Simulation summary

HSE06 run on ZnSiSb2 [I-42d], Sb on Si's site finished: (+1/0) defect level above the top of the valence band = 0.92 eV, (+1/0) defect level below the bottom of the conduction band = 0.26 eV, (0/-1) defect level above the top of the valence band = 1.14 eV, (0/-1) defect level below the bottom of the conduction band = 0.03 eV
r²SCAN run on Ta4AlC3 MAX phase, isolated Co impurity (remark: it replaces Al; with a chemical potential of -0.16 eV for the replaced atom) finished: heat of solution with respect to the pure elemental solute = 0.51 eV
r²SCAN run on Ti2(PO4)3 [R-3c], (11-20) slab, top layer 4 O, then P and 2 P finished: surface energy = 0.58 J/m²
HSE06 run on monoclinic ZrO2 [P2_1/c], hydrogen-carbon pair (H_i–C_O) (remark: C_O–H_i(+7) may not be converged) finished: total magnetic moment in charge state +7 = 0 Bohr magnetons